First-principles data

rev-vdW-DF2 predicts that the band of the scissor of CH2 bonded to C and N (mixed with the antisymmetric deformation of CH3 bonded to C; 3 modes per cell) at the reacting site after the step Si-H* + Hf(NEt2)4 → Si-Hf(NEt2)3* + HNEt2 on H/Si(100)-(2×1) at 1 ML coverage (one H on each dimerized Si) (1.2 nm² surface cell) (remark: not checked against measurements; the product may have lower forms) has an absolute IR intensity A per cell (E-field perpendicular to the surface) of 1.1 km/mol. r2SCAN+rVV10 gives the band of the Si-O stretch of O bonded to Ru and Si (mixed with the Si-O stretch of OH bonded to Si; the lower in wavenumber of 2 such; one mode per cell) at the reacting site after the step O-H* + O-Ru(C5H5)* → (O)2Ru* + CpH (earlier: RuCp2 binds at O-H and loses Cp as CpH) on a-SiO2 with 4.1 surface OH sites per nm² (1.5 nm² surface cell) (remark: not checked against measurements; one small patch, and a learned potential made the glass; the product may have lower forms) an absolute IR intensity A per cell (E-field perpendicular to the surface) of 26 km/mol. DFT-PBEsol predicts that the band of the antisymmetric Hf-O stretch of OH bonded to two Hf (mixed with the symmetric Hf-O stretch of OH bonded to two Hf; bend of OH bonded to two Hf; 4 modes per cell) on hydroxyl-covered monoclinic HfO2(001) with 7.6 bridged OH groups per nm² (1.1 nm² surface cell) (remark: not checked against measurements; less sure, as it couples to atoms that were held) has an absolute IR intensity A per cell (E-field perpendicular to the surface) of 0.5 km/mol. rev-vdW-DF2 predicts that the band of the N-H stretch of hydrogen-bonded NH bonded to two Si (the lower in wavenumber of 2 such; one mode per cell) at the reacting site after the step N-H* + SiHCl3 → N-SiHCl2* + HCl on β-phase Si3N4 (0001) surface with areal densities of 6.0 NH2/nm² and 6.0 NH/nm² (1.5 nm² surface cell) (remark: not checked against measurements; the product may have lower forms) has an absolute IR intensity A per cell (E-field perpendicular to the surface) of 77 km/mol. DFT-PBEsol gives the band of the N-H stretch of NH bonded to Al and Hf (one mode per cell) at the reacting site after the step N-H* + N-Hf(NH2)3* → (N)2Hf(NH2)2* + NH3 (earlier: HfCl4 binds at N-H and loses Cl as HCl, then NH3 replaces the grafted group's Cl with NH2, releasing HCl (three times)) on NH2/H-terminated AlN(10-10) (one NH2 on each surface Al, one H on each surface N) (0.9 nm² surface cell) (remark: not checked against measurements; the product may have lower forms; rough, from few k-points) an IR band intensity per simulation cell (sum over both field directions parallel to the surface) of 0.0 km/mol. DFT-PBEsol gives the band of the bend of OH bonded to Ga and In (the 2nd highest in wavenumber of 4 such; one mode per cell) at the reacting site before the step O-SiH2(NEt2)* + H2O → O-SiH2(OH)* + HNEt2 (earlier: SiH2(NEt2)2 binds at O-H and loses NEt2 as HNEt2) on a-InGaZnO4 with 6.9 surface OH sites per nm² (1.2 nm² surface cell) (remark: not checked against measurements; one small patch, and a learned potential made the glass) an absolute IR intensity A per cell (E-field perpendicular to the surface) of 6.5 km/mol. DFT-PBEsol predicts that the band of the Hf-O stretch of OH bonded to Hf (mixed with the motion of the slab's own bonds; 3 modes per cell) at the reacting site before the step O-H* + O-Hf(OH)3* → (O)2Hf(OH)2* + H2O (earlier: HfCl4 binds at O-H and loses Cl as HCl, then H2O replaces the grafted group's Cl with OH, releasing HCl (three times)) on hydroxylated α-Al2O3(0001) surface with 15.3 bridging OH groups per nm² (1.4 nm² surface cell) (remark: not checked against measurements; less sure, as it couples to atoms that were held; rough, from few k-points) has an IR band intensity per simulation cell (sum over both field directions parallel to the surface) of 150 km/mol. r2SCAN+rVV10 predicts that the band of the antisymmetric N-C stretch of CH3 bonded to N (mixed with the rock of CH3 bonded to N; the higher in wavenumber of 2 such; one mode per cell) at the reacting site after the step SiMe3* → SiMe2* + Me* (earlier: SiMe3(NMe2) dissociates at its bond to NMe2) on Al(111) (clean) (1.1 nm² surface cell) (remark: not checked against measurements; the product may have lower forms) has an absolute IR intensity A per cell (E-field perpendicular to the surface) of 0.0 km/mol.